Relaxed structures from a DFT study of Ge on Si's site at the Si core of the basal 30° Shockley partial in SiC (P63mc)

They can include metastable forms and reference structures, such as a clean host or a free molecule. Learned potentials proposed many of the starting structures, and made any amorphous part.

The defect in the dipole's cell (C448GeSi447), relaxed in r2SCAN:
896
Lattice="19.1785 -20.1684 -0.681 18.2296 20.1684 0.7312 0 0 12.3107" pbc="T T T"
Si 11.869 0.265 0.047
Si 20.818 -2.198 0.134
C 15.395 -0.33 0.087
C 17.268 -17.958 0.192
Si 20.834 -17.335 0.196
C 20.886 -15.445 0.249
C 20.897 -5.352 0.243
Si 19.106 -4.727 0.23
C 19.052 -2.832 0.159
C 24.432 -2.799 0.186
Si 15.492 -2.218 0.194
Si 26.209 -2.136 0.197
C 15.551 -15.435 0.286
Si 19.112 -14.81 0.26
C 19.14 -12.914 0.291
C 24.505 -12.927 0.314
Si 15.584 -12.288 0.325
Si 20.926 -12.29 0.292
C 15.592 -10.403 0.326
C 20.932 -10.397 0.303
Si 17.368 -9.772 0.303
Si 22.714 -9.762 0.324
C 17.361 -7.879 0.285
C 22.707 -7.86 0.318
Si 15.582 -7.26 0.299
Si 20.919 -7.243 0.284
C 15.562 -5.375 0.272
Si 13.782 -4.756 0.312
Si 24.474 -4.695 0.279
C 13.742 -2.862 0.276
Si 10.25 -2.318 0.337
C 13.804 -12.904 0.365
C 10.256 -10.391 0.427
C 26.289 -10.403 0.384
Si 12.036 -9.774 0.376
C 12.032 -7.892 0.357
Si 10.252 -7.285 0.418
Si 26.285 -7.211 0.392
C 10.249 -5.414 0.421
C 26.281 -5.299 0.359
Si 28.072 -9.768 0.451
C 28.067 -7.856 0.477
Si 8.479 -4.785 0.496
Si 29.895 -4.699 0.543
C 8.486 -2.907 0.535
C 31.673 -5.351 0.597
C 29.94 -2.802 0.604
Si 8.667 0.247 0.592
C 3.219 -2.846 0.666
Si 4.998 -2.222 0.65
Si 31.753 -2.192 0.69
C 5.073 -0.328 0.748
C 31.879 -0.298 0.837
Si 3.324 0.311 0.777
Si 35.42 0.32 0.838
Si 30.142 0.344 0.91
C 3.425 2.201 0.874
Si 7.051 2.787 0.938
C 8.848 2.114 0.989
C 30.201 2.242 1.025
Si 33.738 2.844 0.962
C 7.091 4.685 0.996
Si 5.304 5.338 0.964
Si 7.114 7.86 1.041
Si 28.48 2.972 1.142
Si 10.7 5.296 1.122
Si 32.016 5.374 1.07
C 10.693 7.211 1.124
C 28.49 4.827 1.163
Si 26.709 5.421 1.241
C 26.707 7.298 1.232
Si 12.474 7.853 1.206
Si 28.486 7.905 1.173
C 12.466 9.753 1.216
Si 24.926 10.399 1.228
C 24.928 12.28 1.223
Si 12.473 12.923 1.248
C 24.998 2.253 1.315
C 12.499 4.683 1.258
C 23.182 4.753 1.322
Si 16.078 5.349 1.328
Si 21.404 5.373 1.343
C 16.053 7.246 1.283
C 21.384 7.265 1.309
Si 17.828 7.876 1.304
Si 23.154 7.897 1.284
C 17.818 9.765 1.292
C 23.149 9.776 1.266
Si 14.249 10.389 1.261
Si 19.597 10.399 1.292
C 14.254 12.29 1.282
C 19.603 12.292 1.299
Si 17.827 12.914 1.308
Si 23.158 12.908 1.27
C 17.852 14.804 1.339
C 23.174 14.791 1.301
Si 16.081 15.437 1.339
Si 21.41 15.43 1.337
Si 25.074 0.353 1.437
C 14.341 2.19 1.423
C 19.706 2.216 1.428
Si 12.525 2.786 1.354
Si 17.918 2.837 1.427
Si 23.223 2.865 1.372
C 17.866 4.726 1.358
C 16.132 17.332 1.4
Si 17.921 17.962 1.417
C 23.343 -0.296 1.526
Si 19.807 0.321 1.535
C 18.001 19.857 1.496
C 18.059 -0.321 1.575
Si 14.453 0.298 1.601
C 19.929 -17.962 1.72
Si 18.166 -17.331 1.739
C 16.394 -2.845 1.732
C 21.73 -2.82 1.695
Si 18.15 -2.209 1.686
Si 23.501 -2.18 1.689
C 12.663 -0.352 1.694
C 18.214 -15.441 1.793
Si 16.445 -14.806 1.824
Si 21.792 -14.817 1.796
C 21.82 -12.917 1.821
Si 18.251 -12.29 1.835
Si 23.609 -12.294 1.849
C 18.26 -10.401 1.84
Si 20.039 -9.766 1.839
C 14.694 -7.88 1.847
C 20.031 -7.87 1.825
Si 18.248 -7.252 1.817
C 18.226 -5.363 1.781
C 23.582 -5.333 1.82
Si 16.441 -4.738 1.793
Si 21.783 -4.715 1.775
C 27.207 -2.721 1.816
Si 12.828 -2.234 1.808
C 16.469 -12.913 1.855
Si 12.921 -12.275 1.913
C 12.927 -10.397 1.906
C 23.61 -10.396 1.869
Si 14.701 -9.771 1.867
Si 25.395 -9.76 1.914
C 25.388 -7.847 1.92
Si 12.913 -7.266 1.883
Si 23.598 -7.229 1.861
C 12.894 -5.379 1.867
Si 11.113 -4.758 1.944
Si 27.192 -4.654 1.904
Si 9.364 -9.774 1.975
C 9.362 -7.899 1.962
Si 7.589 -7.276 2.022
Si 28.966 -7.224 2.034
C 7.597 -5.401 2.045
C 11.067 -2.832 1.951
C 28.976 -5.318 2.051
Si 5.838 -4.751 2.105
Si 7.665 -2.26 2.117
Si 29.052 -2.159 2.144
Si 32.581 -4.723 2.16
C 5.876 -2.857 2.163
C 32.632 -2.826 2.228
Si 2.347 -2.21 2.216
C 7.826 -0.368 2.195
Si 34.431 -2.202 2.266
C 2.419 -0.315 2.293
Si 0.666 0.316 2.316
Si 6.025 0.286 2.277
Si 27.635 0.55 2.347
C 34.52 -0.307 2.366
Si 32.762 0.329 2.402
C 6.126 2.174 2.445
Si 4.344 2.819 2.43
C 29.274 -0.293 2.455
C 32.844 2.219 2.496
C 4.395 4.712 2.487
Si 9.782 2.726 2.62
Si 31.092 2.861 2.566
C 9.793 4.645 2.625
C 31.124 4.75 2.614
Si 8.003 5.309 2.559
C 8.013 7.221 2.583
C 27.62 2.369 2.705
Si 29.369 5.419 2.694
C 29.375 7.296 2.703
Si 9.796 7.849 2.652
C 9.788 9.755 2.679
Si 11.57 10.392 2.745
Si 25.852 2.918 2.825
C 25.827 4.791 2.798
Si 13.396 5.329 2.799
Si 24.054 5.397 2.845
C 13.376 7.23 2.76
C 18.721 7.255 2.85
C 24.043 7.282 2.821
Si 15.155 7.866 2.811
Si 20.494 7.884 2.846
Si 25.817 7.904 2.777
C 15.144 9.759 2.806
C 20.486 9.77 2.829
C 25.815 9.777 2.759
Si 16.926 10.394 2.829
Si 22.262 10.402 2.809
C 11.57 12.3 2.772
C 16.932 12.291 2.842
C 22.267 12.29 2.811
Si 15.153 12.915 2.83
Si 20.495 12.914 2.839
C 11.608 2.135 2.896
C 22.356 2.231 2.93
C 15.192 4.713 2.867
C 20.527 4.736 2.893
Si 18.746 5.361 2.89
C 15.178 14.807 2.862
C 20.516 14.801 2.87
Si 18.749 15.435 2.888
C 18.795 17.329 2.946
C 26.055 -0.246 2.99
Si 22.446 0.336 3.047
C 17.038 2.206 2.976
Si 15.24 2.824 2.95
Si 20.577 2.848 2.953
C 15.404 -0.334 3.132
C 20.7 -0.31 3.093
Si 17.15 0.311 3.089
C 19.05 -2.832 3.239
Si 20.815 -2.197 3.213
C 17.268 -17.96 3.268
Si 20.835 -17.337 3.27
C 20.887 -15.449 3.323
Si 19.113 -14.812 3.338
C 15.563 -5.375 3.346
C 20.897 -5.349 3.321
Si 19.104 -4.726 3.308
C 13.743 -2.867 3.333
C 24.449 -2.785 3.261
Si 15.492 -2.222 3.258
Si 26.237 -2.117 3.28
Si 11.793 0.254 3.295
C 15.551 -15.435 3.362
C 13.802 -12.904 3.44
C 19.141 -12.915 3.37
C 24.51 -12.925 3.386
Si 15.579 -12.288 3.399
Si 20.928 -12.291 3.355
C 15.591 -10.403 3.4
C 20.932 -10.398 3.381
Si 17.368 -9.771 3.379
Si 22.714 -9.762 3.402
C 12.033 -7.892 3.434
C 17.361 -7.878 3.361
C 22.705 -7.86 3.396
Si 15.582 -7.26 3.376
Si 20.918 -7.239 3.361
C 26.283 -5.299 3.435
Si 13.783 -4.758 3.384
Si 24.48 -4.688 3.355
C 10.256 -10.389 3.505
C 26.29 -10.403 3.462
Si 12.036 -9.774 3.452
Si 28.072 -9.768 3.528
Si 10.253 -7.287 3.486
Si 26.286 -7.211 3.468
C 10.248 -5.416 3.492
C 28.068 -7.855 3.554
Si 8.476 -4.791 3.584
Si 29.894 -4.7 3.626
C 8.474 -2.918 3.646
Si 10.229 -2.317 3.598
C 31.672 -5.351 3.675
C 3.22 -2.845 3.737
C 29.936 -2.803 3.694
Si 4.999 -2.222 3.719
Si 31.748 -2.188 3.775
C 5.082 -0.328 3.792
Si 3.329 0.31 3.834
Si 8.594 0.261 3.841
C 31.86 -0.294 3.933
Si 35.422 0.319 3.915
C 3.428 2.2 3.948
Si 30.102 0.352 4.005
Si 7.037 2.801 4.023
Si 33.738 2.845 4.038
Si 5.303 5.341 4.042
C 8.813 2.137 4.085
C 30.204 2.24 4.109
C 7.084 4.694 4.075
Si 32.016 5.374 4.146
Si 7.117 7.86 4.115
C 10.218 -0.507 4.159
Si 28.474 2.928 4.229
C 28.485 4.803 4.245
Si 10.701 5.296 4.196
C 10.692 7.211 4.2
C 12.504 4.688 4.33
Si 26.712 5.415 4.319
C 26.709 7.295 4.309
Si 12.474 7.852 4.283
Si 28.486 7.907 4.25
C 12.466 9.753 4.293
C 23.149 9.777 4.343
Si 14.249 10.389 4.339
Si 24.926 10.4 4.305
C 24.929 12.282 4.3
Si 12.472 12.922 4.326
Si 23.158 12.909 4.345
C 24.998 2.262 4.39
Si 12.538 2.796 4.425
Si 23.224 2.866 4.447
C 17.865 4.725 4.437
C 23.182 4.754 4.399
Si 16.076 5.348 4.406
Si 21.405 5.373 4.42
C 16.052 7.245 4.361
C 21.384 7.265 4.387
Si 17.828 7.876 4.382
Si 23.154 7.897 4.361
C 17.818 9.765 4.37
Si 19.597 10.398 4.37
C 14.253 12.29 4.359
C 19.603 12.292 4.377
Si 17.828 12.914 4.386
C 17.853 14.804 4.417
C 23.174 14.792 4.373
Si 16.081 15.437 4.416
Si 21.41 15.431 4.412
Si 25.113 0.37 4.498
C 14.358 2.191 4.495
C 19.704 2.216 4.507
Si 17.916 2.835 4.506
C 16.133 17.332 4.477
Si 17.922 17.963 4.495
C 23.363 -0.288 4.587
Si 19.797 0.321 4.615
C 18.002 19.858 4.575
C 18.041 -0.319 4.656
Si 14.537 0.297 4.663
C 19.933 -17.961 4.798
Si 18.165 -17.334 4.815
C 16.383 -2.841 4.811
C 21.734 -2.817 4.77
Si 18.143 -2.208 4.764
Si 23.506 -2.172 4.762
C 12.848 -0.367 4.751
C 18.212 -15.446 4.869
Si 16.443 -14.807 4.901
Si 21.795 -14.822 4.866
C 16.459 -12.913 4.928
C 21.85 -12.935 4.852
Si 18.237 -12.291 4.907
Si 23.619 -12.295 4.92
C 18.259 -10.401 4.918
C 23.61 -10.396 4.948
Si 14.707 -9.777 4.945
Si 20.034 -9.751 4.911
C 14.705 -7.893 4.925
C 20.027 -7.86 4.899
Si 18.244 -7.247 4.894
Si 23.6 -7.225 4.936
C 12.928 -5.419 4.944
C 18.221 -5.36 4.859
C 23.584 -5.331 4.893
Si 16.435 -4.735 4.871
Si 21.785 -4.713 4.852
C 27.198 -2.731 4.897
Si 12.874 -2.261 4.881
Si 12.922 -12.274 4.991
C 12.928 -10.396 4.984
Si 25.395 -9.759 4.991
C 9.365 -7.891 5.041
C 25.389 -7.846 4.997
Si 12.93 -7.286 4.961
Si 11.154 -4.838 5.018
Si 27.189 -4.657 4.982
C 11.168 -3.009 5.02
Si 9.365 -9.771 5.053
Si 7.588 -7.278 5.101
Si 28.965 -7.225 5.112
C 7.59 -5.406 5.125
C 28.973 -5.322 5.13
Si 5.828 -4.757 5.183
Si 32.583 -4.724 5.237
C 5.843 -2.87 5.243
Si 7.602 -2.252 5.199
Si 29.022 -2.148 5.223
C 32.637 -2.829 5.303
Si 2.354 -2.21 5.293
Si 34.433 -2.202 5.343
C 7.615 -0.359 5.295
C 2.438 -0.314 5.37
C 34.527 -0.307 5.441
Si 0.675 0.316 5.394
Si 5.929 0.301 5.368
C 29.162 -0.262 5.516
Si 32.774 0.33 5.471
C 6.103 2.186 5.525
Si 4.336 2.828 5.509
C 32.848 2.22 5.573
Si 31.096 2.863 5.64
C 4.393 4.714 5.564
Si 8.004 5.309 5.636
Si 9.801 2.74 5.687
C 9.798 4.652 5.702
C 31.126 4.752 5.691
C 8.01 7.221 5.662
Si 9.795 7.848 5.731
C 27.591 2.373 5.778
Si 29.371 5.421 5.763
C 13.375 7.228 5.839
C 29.376 7.297 5.778
C 9.788 9.755 5.757
C 25.816 9.779 5.836
Si 11.57 10.392 5.823
C 11.57 12.3 5.85
C 10.245 -0.516 5.899
Si 25.837 2.929 5.9
C 15.19 4.713 5.948
C 25.821 4.798 5.877
Si 13.394 5.325 5.88
Si 24.051 5.401 5.922
C 18.722 7.255 5.927
C 24.042 7.285 5.898
Si 15.154 7.865 5.888
Si 20.494 7.884 5.923
Si 25.817 7.904 5.854
C 15.144 9.758 5.884
C 20.486 9.77 5.907
Si 16.926 10.393 5.906
Si 22.262 10.403 5.887
C 16.932 12.29 5.92
C 22.269 12.292 5.888
Si 15.153 12.914 5.908
Si 20.496 12.915 5.917
C 15.179 14.806 5.94
C 20.518 14.802 5.948
C 25.948 -0.284 6.047
C 11.639 2.154 5.956
C 22.36 2.23 6.007
Si 15.236 2.823 6.031
Si 20.579 2.847 6.03
C 20.529 4.736 5.971
Si 18.747 5.361 5.967
Si 18.75 15.436 5.965
C 18.798 17.33 6.023
Si 22.458 0.336 6.114
Si 27.59 0.555 6.141
C 17.036 2.207 6.058
C 15.395 -0.329 6.243
C 20.708 -0.31 6.166
Si 11.869 0.265 6.202
Si 17.146 0.312 6.187
C 17.268 -17.959 6.347
C 19.052 -2.831 6.314
C 24.432 -2.798 6.341
Si 15.491 -2.218 6.349
Si 20.818 -2.197 6.289
Si 20.834 -17.33 6.351
C 15.551 -15.435 6.441
C 20.887 -15.434 6.405
Si 19.101 -14.82 6.416
C 19.076 -12.935 6.447
Ge 20.924 -12.284 6.446
C 17.362 -7.877 6.44
Si 20.918 -7.239 6.44
C 15.562 -5.374 6.427
C 20.897 -5.349 6.398
Si 19.105 -4.726 6.385
Si 24.474 -4.694 6.434
C 13.742 -2.862 6.431
Si 26.209 -2.136 6.352
C 13.802 -12.904 6.52
C 24.502 -12.928 6.469
Si 15.581 -12.289 6.481
C 15.592 -10.404 6.481
C 26.289 -10.403 6.54
C 20.932 -10.326 6.459
Si 12.036 -9.774 6.531
Si 17.369 -9.771 6.458
Si 22.722 -9.745 6.48
C 12.033 -7.892 6.512
C 22.711 -7.849 6.473
Si 15.582 -7.26 6.455
Si 26.286 -7.211 6.547
C 26.281 -5.299 6.514
Si 13.782 -4.755 6.467
Si 10.25 -2.319 6.492
C 10.256 -10.391 6.583
Si 28.072 -9.768 6.606
C 28.067 -7.856 6.632
Si 10.253 -7.286 6.573
C 10.249 -5.414 6.577
Si 8.479 -4.785 6.651
Si 29.895 -4.699 6.699
C 8.486 -2.907 6.691
Si 8.667 0.247 6.747
C 31.673 -5.351 6.752
C 3.219 -2.845 6.821
C 29.94 -2.802 6.759
Si 4.997 -2.222 6.806
Si 31.753 -2.192 6.845
C 5.073 -0.328 6.904
Si 3.324 0.312 6.933
C 31.88 -0.297 6.992
Si 35.42 0.319 6.993
C 3.425 2.202 7.029
Si 30.142 0.344 7.066
C 8.849 2.114 7.145
Si 7.051 2.786 7.093
Si 33.739 2.844 7.117
Si 5.304 5.335 7.12
C 30.202 2.242 7.181
C 7.091 4.684 7.151
Si 32.016 5.374 7.225
Si 7.113 7.86 7.196
Si 28.48 2.972 7.297
C 28.49 4.828 7.318
Si 10.699 5.296 7.277
C 10.691 7.211 7.279
Si 28.487 7.905 7.328
C 12.498 4.683 7.414
Si 26.71 5.421 7.396
C 16.053 7.246 7.439
C 26.708 7.298 7.387
Si 12.474 7.853 7.361
Si 23.154 7.897 7.44
C 12.465 9.753 7.371
C 17.818 9.765 7.447
C 23.149 9.776 7.421
Si 14.249 10.389 7.417
Si 19.597 10.399 7.447
Si 24.926 10.399 7.383
C 14.253 12.29 7.437
C 24.928 12.28 7.378
Si 12.473 12.923 7.403
Si 23.158 12.908 7.425
C 24.998 2.253 7.471
Si 12.525 2.786 7.509
Si 23.223 2.865 7.527
C 17.866 4.726 7.514
C 23.182 4.753 7.477
Si 16.078 5.35 7.483
Si 21.404 5.373 7.498
C 21.384 7.265 7.465
Si 17.828 7.876 7.459
C 19.603 12.292 7.455
Si 17.827 12.914 7.463
C 17.852 14.804 7.495
C 23.174 14.791 7.456
Si 16.081 15.438 7.494
Si 21.41 15.43 7.492
Si 25.074 0.353 7.592
C 14.341 2.19 7.578
C 19.706 2.216 7.583
Si 17.918 2.837 7.582
C 16.132 17.333 7.555
Si 17.922 17.963 7.572
C 18.059 -0.32 7.73
C 23.343 -0.296 7.682
Si 19.807 0.322 7.69
C 18.002 19.858 7.651
Si 18.15 -2.208 7.842
Si 23.501 -2.18 7.845
C 12.663 -0.352 7.85
Si 14.453 0.299 7.756
C 19.93 -17.96 7.876
Si 18.164 -17.333 7.896
C 18.224 -5.361 7.936
Si 16.441 -4.737 7.948
Si 21.783 -4.715 7.931
C 16.394 -2.844 7.888
C 21.73 -2.82 7.851
C 18.211 -15.446 7.952
Si 16.443 -14.807 7.981
Si 21.798 -14.825 7.963
C 16.46 -12.914 8.015
C 21.851 -12.938 8.038
Si 18.236 -12.291 7.997
Si 23.619 -12.295 8.015
C 18.26 -10.401 7.996
C 23.61 -10.395 8.024
Si 14.702 -9.771 8.023
Si 20.035 -9.752 8.001
C 14.694 -7.88 8.003
C 20.028 -7.86 7.985
Si 12.913 -7.266 8.039
Si 18.246 -7.248 7.973
Si 23.6 -7.225 8.018
C 12.894 -5.379 8.023
C 23.583 -5.33 7.976
C 27.207 -2.72 7.972
Si 12.828 -2.234 7.963
Si 12.922 -12.275 8.07
C 12.927 -10.398 8.062
Si 9.364 -9.775 8.13
Si 25.395 -9.759 8.07
C 9.362 -7.899 8.117
C 25.389 -7.847 8.076
Si 11.114 -4.758 8.099
Si 27.191 -4.654 8.059
C 11.067 -2.832 8.106
Si 7.589 -7.277 8.177
Si 28.966 -7.224 8.189
C 7.598 -5.401 8.2
C 28.976 -5.318 8.206
Si 5.838 -4.751 8.26
Si 32.581 -4.723 8.315
C 5.876 -2.857 8.319
Si 7.665 -2.26 8.272
Si 29.052 -2.159 8.299
C 32.632 -2.826 8.383
Si 2.347 -2.209 8.371
Si 34.431 -2.202 8.422
C 7.827 -0.369 8.35
C 2.419 -0.315 8.449
Si 6.026 0.285 8.432
C 34.52 -0.307 8.521
Si 0.666 0.318 8.471
Si 27.635 0.55 8.503
C 29.274 -0.293 8.61
Si 32.762 0.329 8.558
C 6.127 2.172 8.6
Si 4.346 2.816 8.586
C 4.399 4.706 8.644
C 32.844 2.219 8.651
Si 31.092 2.861 8.722
Si 8.002 5.309 8.715
C 8.01 7.221 8.74
Si 9.782 2.727 8.775
C 9.792 4.645 8.781
C 31.124 4.75 8.77
Si 29.369 5.419 8.85
Si 9.794 7.849 8.808
C 9.788 9.755 8.835
C 27.62 2.369 8.86
C 13.376 7.231 8.915
C 29.375 7.296 8.859
Si 25.817 7.904 8.932
C 25.815 9.777 8.914
Si 11.57 10.392 8.901
C 11.57 12.3 8.927
Si 25.852 2.918 8.98
C 15.192 4.713 9.023
C 20.527 4.736 9.049
C 25.827 4.792 8.953
Si 13.396 5.329 8.955
Si 18.746 5.361 9.045
Si 24.054 5.397 9
C 18.721 7.255 9.005
C 24.043 7.282 8.976
Si 15.155 7.866 8.966
Si 20.494 7.884 9.001
C 15.144 9.759 8.962
C 20.486 9.77 8.985
Si 16.926 10.394 8.984
Si 22.262 10.402 8.965
C 16.932 12.291 8.997
C 22.267 12.29 8.966
Si 15.153 12.915 8.986
Si 20.495 12.914 8.994
C 15.178 14.807 9.017
C 20.516 14.801 9.025
Si 18.749 15.435 9.043
C 26.055 -0.246 9.145
C 11.608 2.135 9.052
C 17.038 2.206 9.131
C 22.356 2.231 9.086
Si 15.24 2.824 9.106
Si 20.577 2.848 9.108
C 18.795 17.329 9.101
C 20.7 -0.31 9.249
Si 17.15 0.311 9.244
Si 22.446 0.336 9.202
C 15.404 -0.334 9.287
C 17.268 -17.96 9.426
Si 20.835 -17.337 9.429
C 19.05 -2.832 9.395
C 24.449 -2.785 9.418
Si 15.492 -2.222 9.414
Si 20.815 -2.197 9.369
Si 26.237 -2.117 9.436
C 15.551 -15.436 9.519
C 20.886 -15.449 9.486
Si 19.113 -14.812 9.493
C 19.141 -12.915 9.524
Si 20.928 -12.291 9.538
C 20.932 -10.397 9.536
Si 17.368 -9.771 9.536
C 17.361 -7.878 9.517
Si 15.582 -7.26 9.532
Si 20.918 -7.239 9.52
C 15.563 -5.375 9.502
C 20.897 -5.349 9.478
Si 13.783 -4.758 9.54
Si 19.105 -4.726 9.464
Si 24.48 -4.687 9.512
C 13.743 -2.867 9.488
Si 11.792 0.255 9.45
C 13.802 -12.904 9.599
C 24.51 -12.924 9.553
Si 15.579 -12.288 9.559
C 15.591 -10.403 9.556
C 26.29 -10.403 9.618
Si 12.036 -9.774 9.608
Si 22.714 -9.762 9.557
C 12.033 -7.892 9.589
C 22.705 -7.86 9.551
Si 10.252 -7.287 9.641
Si 26.286 -7.211 9.624
C 10.248 -5.416 9.647
C 26.283 -5.299 9.59
C 10.256 -10.389 9.661
Si 28.072 -9.768 9.684
C 28.068 -7.855 9.709
Si 8.476 -4.791 9.74
C 31.672 -5.351 9.83
Si 29.894 -4.7 9.781
C 8.474 -2.918 9.801
C 29.936 -2.803 9.849
Si 10.229 -2.317 9.753
C 3.22 -2.845 9.893
Si 4.999 -2.222 9.875
Si 31.748 -2.188 9.93
C 5.082 -0.328 9.947
Si 3.329 0.31 9.99
Si 8.594 0.262 9.996
C 31.86 -0.294 10.088
Si 35.422 0.319 10.072
C 3.428 2.2 10.104
Si 30.102 0.352 10.161
C 8.813 2.138 10.241
Si 7.037 2.801 10.179
Si 33.738 2.844 10.195
C 7.084 4.694 10.231
Si 5.303 5.342 10.199
C 10.218 -0.507 10.315
C 30.204 2.24 10.265
Si 32.017 5.374 10.303
Si 7.117 7.86 10.276
Si 28.474 2.928 10.384
C 28.486 4.803 10.4
Si 10.701 5.297 10.352
C 10.692 7.211 10.355
Si 12.474 7.852 10.438
Si 28.486 7.907 10.406
C 12.466 9.753 10.449
C 24.998 2.262 10.545
C 12.504 4.688 10.485
Si 26.712 5.415 10.474
C 16.052 7.245 10.517
C 21.384 7.265 10.542
C 26.709 7.295 10.465
Si 17.828 7.876 10.537
Si 23.154 7.897 10.517
C 17.818 9.765 10.525
C 23.149 9.777 10.498
Si 14.249 10.389 10.494
Si 19.597 10.398 10.525
Si 24.926 10.4 10.46
C 14.253 12.29 10.515
C 19.603 12.292 10.533
C 24.929 12.282 10.455
Si 12.472 12.922 10.481
Si 17.828 12.914 10.541
Si 23.158 12.909 10.5
C 23.174 14.792 10.529
Si 12.538 2.796 10.581
Si 23.224 2.866 10.602
C 17.865 4.725 10.592
C 23.182 4.754 10.554
Si 16.076 5.348 10.561
Si 21.405 5.373 10.575
C 17.853 14.804 10.573
Si 16.081 15.437 10.572
Si 21.41 15.431 10.567
C 16.133 17.332 10.633
C 23.363 -0.287 10.742
Si 25.113 0.371 10.653
C 14.358 2.191 10.65
C 19.704 2.216 10.662
Si 17.916 2.836 10.661
Si 17.922 17.963 10.65
C 18.003 19.858 10.73
C 18.041 -0.319 10.811
Si 14.537 0.298 10.818
Si 19.797 0.321 10.77
C 21.735 -2.818 10.926
Si 18.143 -2.208 10.92
Si 23.506 -2.172 10.917
C 12.848 -0.367 10.906
C 19.932 -17.964 10.954
Si 18.166 -17.332 10.973
C 18.215 -15.441 11.027
Si 21.789 -14.813 11.033
C 18.222 -5.363 11.014
C 23.583 -5.333 11.05
Si 16.436 -4.737 11.027
Si 21.785 -4.714 11.008
C 16.383 -2.842 10.966
Si 12.874 -2.261 11.037
Si 16.445 -14.806 11.058
C 16.469 -12.912 11.088
C 21.818 -12.915 11.07
Si 12.922 -12.274 11.147
Si 18.251 -12.29 11.068
Si 23.608 -12.294 11.086
C 12.928 -10.396 11.14
C 18.259 -10.401 11.074
C 23.611 -10.396 11.103
Si 14.706 -9.776 11.101
Si 20.038 -9.767 11.072
Si 25.395 -9.759 11.147
C 14.705 -7.893 11.08
C 20.029 -7.87 11.059
Si 12.93 -7.286 11.117
Si 18.246 -7.252 11.05
Si 23.598 -7.229 11.093
C 12.928 -5.418 11.1
Si 27.189 -4.657 11.137
C 27.198 -2.731 11.053
Si 9.365 -9.771 11.208
C 9.365 -7.891 11.196
C 25.389 -7.847 11.153
Si 11.154 -4.838 11.173
C 11.168 -3.009 11.176
Si 7.588 -7.278 11.256
Si 28.966 -7.225 11.267
C 7.59 -5.406 11.281
C 28.974 -5.322 11.285
Si 5.828 -4.757 11.339
Si 32.583 -4.724 11.392
C 5.843 -2.87 11.398
Si 7.602 -2.252 11.354
Si 2.354 -2.21 11.449
Si 29.022 -2.148 11.378
C 32.637 -2.829 11.459
Si 34.433 -2.202 11.498
C 7.615 -0.358 11.451
C 2.437 -0.315 11.525
Si 0.674 0.315 11.549
Si 5.929 0.302 11.524
C 34.526 -0.308 11.596
Si 32.773 0.33 11.627
C 29.162 -0.262 11.671
C 6.101 2.188 11.68
C 32.848 2.22 11.729
Si 4.333 2.831 11.665
C 4.389 4.72 11.721
Si 9.801 2.74 11.842
Si 31.096 2.863 11.796
C 31.125 4.751 11.847
Si 8.005 5.31 11.792
C 8.012 7.221 11.819
C 27.591 2.373 11.934
C 9.798 4.652 11.858
Si 29.371 5.421 11.919
C 29.376 7.297 11.934
Si 9.796 7.849 11.886
C 9.788 9.755 11.912
C 25.821 4.798 12.033
Si 13.394 5.325 12.036
C 13.375 7.228 11.994
Si 15.154 7.865 12.044
Si 25.817 7.904 12.009
C 15.144 9.758 12.039
C 25.816 9.779 11.991
Si 11.57 10.392 11.979
Si 22.262 10.403 12.042
C 11.57 12.3 12.005
C 22.268 12.292 12.044
C 10.244 -0.516 12.055
C 11.639 2.154 12.111
Si 25.837 2.929 12.055
C 15.19 4.713 12.104
C 20.529 4.736 12.126
Si 18.747 5.361 12.122
Si 24.051 5.401 12.078
C 18.722 7.255 12.083
C 24.041 7.285 12.054
Si 20.494 7.884 12.079
C 20.486 9.77 12.063
Si 16.926 10.393 12.062
C 16.932 12.29 12.075
Si 15.153 12.914 12.063
Si 20.496 12.915 12.072
C 15.179 14.806 12.095
C 20.518 14.802 12.103
Si 18.75 15.436 12.121
C 25.948 -0.284 12.202
C 17.036 2.206 12.213
C 22.36 2.231 12.163
Si 15.236 2.823 12.186
Si 20.579 2.848 12.185
C 18.798 17.33 12.179
C 20.708 -0.31 12.321
Si 17.146 0.312 12.342
Si 22.458 0.336 12.269
Si 27.59 0.554 12.296
